Simulation summary

## GeS2 glass, one CH4 molecule, at one cell's bottleneck, in a ring of 12 Ge and 12 S atoms, centred 2.61 Å from the nearest atom of the undisturbed glass, closest contact H to S 2.55 Å
rev-vdW-DF2 on r2SCAN+rVV10 geometries results
remark: not checked against measurements; a learned potential made the glass
permeation energy barrier ΔE_perm (top of the easiest pathway through the glass, with the free gas as zero): 0.25 eV
diffusion barrier (highest point on the lowest-barrier path through the glass, relative to the lowest-energy site): 0.60 eV